Simulation summary

[r2SCAN meta-GGA] Mo-Al compound Mo3Al (space group Pm-3n, No. 223), P at a vacancy trap on the Al sublattice, P next to 12 Mo: shortest P-Mo distance = 2.74 Å, distance of P from the nearest ideal Al site (a vacated one) = 0.00 Å